Computed values

Formula, Space group, Case, Theory, Remark, Total magnetic moment per atom [μB per atom], lab value
Fe5PtNi4 intermetallic, #123, -, PBEsol, -, 1.61, -
iron arsenide (FeAs), #194, -, r²SCAN, -, 0.72, -
FeNbAs2Cl2, #187, -, PBE+D3(BJ), -, 0.04, -
AlWCo4, F-43m, -, WC, -, 0.00, -
lanthanum iron aluminum oxide (La2FeAlO6), #123, -, PBEsol, -, 0.23, -
MnFeNi6 intermetallic, #225, -2.25% biaxial strain in the (001) plane, LDA, -, 1.16, -
HfVS4, P-3m1, -, PBE+D3(BJ), -, 0.17, -
L12 MnNi3, #221, -, optB88-vdW, -, 1.15, saturation moment per atom 1.02 μB (atomically ordered)
PtMn intermetallic, #123, +0.5% biaxial strain in the (110) plane, optB88-vdW, not the ground state, 2.18, -
CoCu3 intermetallic, #47, "+3% biaxial strain in the (001) plane, other dimensions held", PBE, -, 0.41, -
fcc Ni, -, -, LDA, -, 0.61, saturation moment per atom 0.6 μB (fcc)
erbium zirconium carbide (ErZrC4), #47, -, PBEsol, -, 0.40, -
Fe6PtNi intermetallic, #123, -, PBE, -, 2.18, -
manganese germanide (Mn3Ge), #194, -, PBE, -, 1.20, "Mn3Ge (D0_22, I4/mmm): saturation moment per atom 0.23 μB (298 K, composition Mn3.4Ge)"
FeSi, F-43m, -, PBE, -, 0.58, "FeSi (phase not stated): saturation moment per atom 0.1 μB (5 K, disordered alloy, per Fe atom, magnetisation measurements)"
lithium iron cobalt oxide (Li2FeCoO4), #10, -, AM05, -, 0.57, -